1. encounter complex for gas-phase conversion of InF3 and Si2H6 into InHF2 and SiH3SiH2F by ligand exchange, multiplicity = 1: ωB97X-D3(BJ) Si-F internuclear distance for the bond formed in going from reactants to products 2.96 Å, Mayer bond order (MBO) of the Si–F bond created during the reaction 0.04
2. 4H-silicon carbide, vacancy on the silicon sublattice paired with carbon-site chlorine (V_Si–Cl_C), 4H polytype, charge -1, on the Si site with 4 C at 1.88 to 1.89 Å and the C site with 4 Si at 1.88 to 1.90 Å, atom: C with 3 Si at 1.78 to 1.79 Å, 2.1 Å from the defect: HSE06 ΔSCF on r²SCAN geometries (remark: such values missed their lab check) carbon 1s core-electron binding energy minus its value at the same site in the defect-free lattice -2.31 eV, C 1s core-level shift with respect to the site-averaged pristine bulk value -2.34 eV
3. TS geometry for migration of atomic nitrogen into Mo(110), N coverage 1.8 atoms/nm², between the most stable subsurface sites at depths of up to 2.15 Å and 2.15–4.3 Å: rev-vdW-DF2 height h of N above the top atoms of the bare surface -2.63 Å, r(N–nearest Mo) 1.95 Å, Bader charge of the nitrogen atom -1.34 e
4. the gas-phase dissociative ionization e⁻ + Pd(O2CH)2 → Pd(O2CH)⁺ + O2CH + 2 e⁻: PBE0-D3(BJ)//ωB97X-D3(BJ) (remark: not checked against measurements) reaction threshold energy from thermochemistry at 0 K 12.29 eV